r2SCAN+rVV10 gives the band of the Hf-O stretch of O bonded to Hf and Mo (mixed with the skeletal bend at Mo bonded to five O; the lower in wavenumber of 2 such; 3 modes per cell) at the reacting site after the step O-MoO2Cl* + H2O → O-MoO2(OH)* + HCl (earlier: MoO2Cl2 binds at O-H and loses Cl as HCl) on hydroxylated monoclinic HfO2(-111), with 2.3 terminal OH and 2.3 bridging OH per nm² (1.3 nm² cell) (remark: the product may have lower forms) a bond length averaged over the stretching bonds of 2.211 angstrom and a longitudinal Cartesian force constant between the bonded atoms of 2.3 eV/Å².
DFT-PBEsol predicts that the band of the symmetric C-H stretch of CH2 bonded to N and Ru (mixed with the symmetric C-H stretch of CH3 bonded to N; one mode per cell) at the reacting site after the step NMe2* → MeN=CH2* + H* (earlier: NMe2 is adsorbed alone) on bare (0001)-oriented Ru (1.0 nm² supercell) (remark: the product may have lower forms) has a bond length averaged over the stretching bonds of 1.110 angstrom.